Calculated properties

According to PBEsol, a (10-10)-oriented surface of Al6 La2 Pd1 in P-3m1, no. 164 (d_slab = 21.0 Å) has a density of states within about 0.2 eV of the Fermi energy of 0.589 states/eV per atom. At the TPSS level, Pt1 Sb1 Se1 in Pmn2₁, no. 31 (remark: doubtful: the average over energy may be far from the value at the Fermi level itself, and can even change the other way) shows a density of states within about 0.4 eV of the Fermi energy of 0.444 states/eV per atom. According to BEEF-vdW, Ga-site Cd in C1 Ga1 N1 Sc3 in P-3m1, no. 164 (1 in every 6 substituted) (remark: doubtful: it includes the strain energy of another functional's geometry) has a substitution energy of 0.49 eV. At the r2SCAN level, a (100)-oriented surface of Al2 As1 B1 P2 in I-4m2, no. 119 (d_slab = 9.1 Å) shows a mean distance to the closest neighbouring atom of 2.192 Å, an extent of the slab's atomic coordinates along the surface normal of 8.178 Å and a min. internuclear distance of 1.934 Å. According to PBEsol, Ag1 Al1 Au2 Te4 in I-42m, no. 121 has a density of states within about 0.4 eV of the Fermi energy of 0.512 states/eV per atom. At the HSE06 level, a (100)-oriented surface of B2 C1 Rh2 Th1 in I4/mmm, no. 139 (d_slab = 5.8 Å) shows a calculated VBM–CBM gap of 0.00 eV. According to r2SCAN, the neutral Fe self-interstitial in filled skutterudite EuFe₄Sb₁₂ (relative to the pure elements, supercell of 34 atoms) (remark: not the ground state; doubtful) has a formation enthalpy of 0.31 eV. According to r2SCAN+D3(BJ), S7 Se1 Sn3 Zr1 in Pm, no. 6 has a lattice parameter along the a axis of 8.706 Å, a length of lattice vector b of 3.676 Å and a c-axis lattice parameter of 8.811 Å. According to PBEsol+U, Dy1 Rh2 Si2 in I4/mmm, no. 139 has a total magnetic moment per atom of 0.92 μB per atom. At the r2SCAN+D3(BJ) level, HfZrVTe4Se2 in P1 shows a density of states within about 0.4 eV of the Fermi energy of 0.435 states/eV per atom, a spin polarization P close to the Fermi level of 53.10 %, a maximum local spin moment of 1.821 μ_B and an E_mix (ref. HfZrVTe₆ and HfZrVSe₆, both R3) of 8.602 meV atom⁻¹. At the MS2 level, Cd1 Nb1 O6 Ta1 in Cm, no. 8 shows a calculated VBM–CBM gap of 3.73 eV. According to N12, a (11-20)-oriented surface of Cd1 Cl6 K1 Sb1 in P312, no. 149 (d_slab = 10.3 Å) has an electron affinity χ of 3.59 eV. According to PET-OMat-S+D3(BJ) (machine-learned potential), a neutral missing Se atom (site 2 of 4) in Hf3 S2 Se6 Zr1 in Cm, no. 8 (relative to the pure elements, supercell of 36 atoms) has a formation enthalpy of 2.92 eV. At the WC level, a (110) film of CrAl (about 11 Å thick, with In for the outermost Al) (remark: doubtful) shows an E_vac − EF of 4.39 eV. According to r2SCAN, Al-site Ge in Al1 Hf1 Rh4 Zn2 in P4/mmm, no. 123 (1 in every 4 substituted) has a lattice parameter along the a axis of 4.286 Å, a c-axis lattice parameter of 6.169 Å, an average nearest-neighbor distance at the 8-coordinate dopant site of 2.569 Å and a ΔV/V (per-atom volumes) of 0.115 %. At the AM05 level, Ni5 Ta1 in P2/m, no. 10 shows an average volume per atom of 11.3 Å3/atom. At the PBEsol+DMFT level, As2 Ba1 Ir1 Ni1 in F222, no. 22 shows a largest long-lived d-shell local moment in the paramagnetic state of 0.096 μ_B, a largest instantaneous d-electron local moment of 1.004 μ_B and a mass enhancement factor of 1.147. At the r2SCAN level, an isolated sheet of Al1 B2 N3 in P6₃/mcm, no. 193 (5-layer-thick film) shows an ionization potential (IP) of 5.51 eV. According to r2SCAN, Co3 Ti4 in R-3, no. 148 has a lattice parameter along the a axis of 11.30 Å and a c-axis lattice parameter of 5.238 Å. At the PBEsol+SOC level, Co-site Ni (next to 12 Co) in Co3 Zn1 in P-6m2, no. 187 (doped with 8.33% nickel) shows a density of states within about 0.4 eV of the Fermi energy of 0.977 states/eV per atom, a total spin magnetic moment of the cell of 16.78 μ_B, a maximum local spin moment of 1.586 μ_B and a max. abs. orbital moment on a single atom of 0.074 μ_B. According to r2SCAN+rVV10, an isolated sheet of Nb2 Pd1 S2 Se4 in C2/m, no. 12 (1 ML) has a mean distance to the closest neighbouring atom of 2.459 Å, a separation of the outermost nuclei along the surface normal of 3.534 Å, a lattice parameter along the a axis of 3.345 Å and a length of lattice vector b of 18.77 Å. According to HSEsol, F3 Pb1 in Fm-3m, no. 225 has a calculated VBM–CBM gap of 3.33 eV. According to optB86b-vdW, Hg-site Sb in Hg1 In4 Se1 Te2 in P2/m, no. 10 (1 in every 4 substituted) (remark: doubtful: it includes the strain energy of another functional's geometry) has a substitution energy of -0.02 eV. According to HSE06, V substituting for Cu in Cu3AsS4 in P-43m (1 in 12) has a density of states within about 0.4 eV of the Fermi energy of 0.171 states/eV per atom.